r2SCAN gives Ga at an W site in a-Ni₅₅W₄₅ (averaged over sites) (remark: not checked against measurements; a learned potential made the glass; only 1 site gave a value; sites were chosen for an easy hop of the host's atom) a binding energy to a neighbouring W vacancy (positive if they attract) of 0.06 eV.
r2SCAN gives P at an W site in a-W₂N (averaged over sites) (remark: not checked against measurements; a learned potential made the glass; some hops differ from the host atom's; sites were chosen for an easy hop of the host's atom) a binding energy to a neighbouring W vacancy (positive if they attract) of 0.15 eV.